Calculated properties

Crystal, System, Method, Remark, Result
interstitial H near the interface of SiO2 on the polar faces of 4H-SiC (model 3), "4.9 Å into the 4H-SiC from interface 1, the Si face, (0001), of 4H-SiC against SiO2, bonded to 1 C + 1 Si at charge +1, bonded to 3 Si at charge -1", HSE06, one site in one model; this method missed its lab check, U_eff = E(q+1) + E(q−1) − 2E(q) at q = 0 -1.19 eV
near-interface H_i at the GaAs(110)/HfO2 interface, "0.2 Å into the GaAs from interface 2, the lower (110) face of GaAs against HfO2, bonded to 1 O at charge +1, bonded to 2 Hf at charge -1", r2SCAN, one site in one model; its depth differs with its charge; the same calculation in HSE06 missed its lab check, U_eff = E(q+1) + E(q−1) − 2E(q) at q = 0 -1.50 eV
In on Si's site near the interface of amorphous SiO2 on amorphous InGaZnO4, "5.8 Å into the amorphous SiO2 from interface 2, at a site bonded to 4 O", HSE06, one site in one model; involves a charge at which the stack's own anions bond to each other; not converged with the cell's size; this method missed its lab check, U_eff = E(q+1) + E(q−1) − 2E(q) at q = +1 0.75 eV; U_eff = E(q+1) + E(q−1) − 2E(q) at q = 0 -1.16 eV